First-principles data

At the DFT (PBEsol) level, rhombohedral YInAl$_{2}$N$_{4}$(11-20) in R3m, #160 (4.7 Å thick) shows a VBM depth below vacuum of 4.4 eV.
According to DFT-LDA, an ultrathin sheet of 6H-cadmium iodide in P3m1, #156 (2 monolayers) has a VBM depth below vacuum of 6.3 eV.
According to DFT (PBE), the (10-10) surface of wurtzite SiGe in P63mc (13.6 Å film, hydrogen-capped) has a VBM depth below vacuum of 4.4 eV.
According to HSEsol, the point defect Ge$_\text{N}$ in a sheet of boron nitride (1 of 16 replaced) has a VBM depth below vacuum of 6.0 eV.
At the DFT (PBEsol) level, trigonal LiSbTe$_{2}$(10-10) in P-3m1, #164 (14.8 Å thick) shows a VBM depth below vacuum of 5.0 eV.
At the r2SCAN+rVV10 level, an ultrathin sheet of orthorhombic Sb$_{2}$S$_{2}$BrI in Pmn2$_{1}$, #31 (layer number N = 1) shows a VBM depth below vacuum of 5.9 eV.
At the DFT (PBEsol) level, tetragonal CdZnTe$_{2}$(1 1 0) in I-42d, #122 (8.9 Å thick) shows a VBM depth below vacuum of 5.2 eV.
At the PBE0@PBE level, monoclinic AgAlSSe(0 1 0) in Cc, #9 (4.2 Å thick) shows a VBM depth below vacuum of 7.4 eV.
According to HSE06 hybrid DFT, rhombohedral Tl$_{2}$ClBr(11-20) in R-3m, #166 (9.1 Å thick) has a VBM depth below vacuum of 6.0 eV.
According to DFT (PBE), rhombohedral GaBP$_{2}$(11-20) in R3m, #160 (7.0 Å thick) has a VBM depth below vacuum of 5.4 eV.
At the rev-vdW-DF2 level, an ultrathin sheet of hexagonal boron arsenide in P6$_{3}$/mmc, #194 (2 monolayers) shows a VBM depth below vacuum of 5.1 eV.
At the DFT (PBEsol) level, trigonal GaAlPSb(11-20) in P3m1, #156 (8.2 Å thick) shows a VBM depth below vacuum of 5.1 eV.